Task: estimate the HSE06 ΔSCF on r2SCAN+rVV10 geometries result for an O atom (in OH; bonded to H, and to Si of the surface; donating an H bond to N) of reacted H2O (split into OH (on Si) and H (on N)) on bare β-Si3N4(0001) (coverage 0.67 per nm²) (remark: not checked against measurements; the surface is metastable, as it has a lower form; other products may be lower).
Answer: O 1s binding energy shift relative to O bonded to 2 H in gas-phase H2O -2.92 eV

Task: estimate the PBEsol ΔSCF on HSE06 geometries result for an O atom (bonded to 3 Zr at 2.09 to 2.20 Å; 3.2 Å from the defect's centre; 2.5 Å into the amorphous ZrO2 from the interface) at an O vacancy (charge +2; 0.3 Å into the amorphous Al2O3 from the interface) in a stack of all-amorphous ZrO2-on-Al2O3 stack (remark: atoms' shifts narrowly missed their lab check; one small model of the interface; includes a wider rearrangement of the stack; atoms move off their sites; the defect has rebonded away from its first site; not converged with the cell's size).
Answer: O 1s core-electron binding energy shift (ΔCEBE), zeroed at the interior average of the amorphous ZrO2 film without the defect 0.60 eV and O 1s initial-state shift with respect to the average binding energy in the interior of the amorphous ZrO2 without the defect 0.60 eV

Q: What does r2SCAN ΔSCF on HSE06 geometries give for an O atom (bonded to 3 Al at 1.78 to 1.82 Å; 2.9 Å from the defect's centre; 1.5 Å into the amorphous Al2O3 from the interface) at an O vacancy with added N (charge 0; spin moment 1 μB; 0.6 Å into the amorphous InGaZnO4 from the interface) in a stack of all-amorphous Al2O3-on-InGaZnO4 stack (remark: atoms' shifts narrowly missed their lab check; one small model of the interface; the mean of any spin-split line; the band offset between the layers probably has the wrong sign)?
A: The O 1s core-electron binding energy shift (ΔCEBE), zeroed at the interior average of the amorphous InGaZnO4 film without the defect is 1.20 eV.

Q: What does LAK ΔSCF on r2SCAN geometries give for an O atom (neighbours Zn at 1.94 Å (which has 4 O), Zn at 1.97 Å (4 O), Zn at 2.04 Å (4 O), In at 2.08 Å (5 O); 2.96 Å from the defect) at an O vacancy holding one H (charge +1; as H on metal; the missing O was bonded to 3 In; nearest metals In at 2.1 Å, In at 2.1 Å, In at 2.2 Å, Zn at 2.9 Å and Ga at 3.4 Å) in amorphous InGaZnO4 cooled from the melt at 3 K/ps (remark: not checked against measurements; a learned potential made the glass; without the cell's charged background, about 0.2 eV higher per unit of positive charge)?
A: The O 1s chemical shift in binding energy, referenced to the average of all O sites in the defect-free film is -0.09 eV.

Q: What does r2SCAN ΔSCF on HSE06 geometries give for an O atom (bonded to 3 Al at 1.74 to 1.87 Å; 3.6 Å from the defect's centre; 2.9 Å into the amorphous Al2O3 from the interface at the Ga face (0001) of GaN) at an O vacancy (charge +2; 2.7 Å into the amorphous Al2O3 from the interface at the Ga face (0001) of GaN) in a stack of Al2O3 film on the GaN(0001) substrate (remark: atoms' shifts narrowly missed their lab check; one small model of the interface; the glass has partly ordered; includes a wider rearrangement of the stack; atoms move off their sites)?
A: The O 1s core-electron binding energy shift (ΔCEBE), zeroed at the interior average of the amorphous Al2O3 film without the defect is 0.54 eV.

Q: What does r2SCAN ΔSCF give for an O atom (of a hydroxyl; neighbours Ga at 1.97 Å (which has 4 O), Zn at 2.00 Å (4 O), Zn at 2.08 Å (4 O); H at 1.013 Å; 1.01 Å from the defect) at interstitial H (charge +1; as a hydroxyl; nearest metals Ga at 2.5 Å, Zn at 2.6 Å, Zn at 2.6 Å, Zn at 2.7 Å and Zn at 2.7 Å) in amorphous 1:3:2 indium-gallium-zinc oxide (remark: a learned potential made the glass; without the cell's charged background, about 0.2 eV higher per unit of positive charge)?
A: The O 1s chemical shift in binding energy, referenced to the average of all O sites in the defect-free film is 1.64 eV.

Q: What does LAK ΔSCF on r2SCAN geometries give for an O atom (neighbours Ga at 1.83 Å (which has 4 O), Zn at 1.93 Å (4 O), Zn at 2.02 Å (4 O), Zn at 2.19 Å (5 O)) in amorphous 2:3:1 indium-gallium-zinc oxide (defect-free, quenched sample 2) (remark: not checked against measurements; a learned potential made the glass)?
A: The O 1s chemical shift in binding energy, referenced to the average of all O sites in the defect-free film is 0.64 eV.

Q: What does r2SCAN ΔSCF on HSE06 geometries give for an O atom (bonded to 3 Al at 1.78 to 1.93 Å; 2.3 Å from the defect's centre; 4.6 Å into the amorphous Al2O3 from the interface) at an O vacancy (charge 0; 5.4 Å into the amorphous Al2O3 from the interface) in a stack of amorphous Al2O3 on β-Ga2O3(-201) (remark: atoms' shifts narrowly missed their lab check; one small model of the interface; the glass has partly ordered; includes this model's interface dipole)?
A: The core-level O 1s binding-energy shift (relative to the mean line inside the β-Ga2O3 without the defect) is -0.52 eV.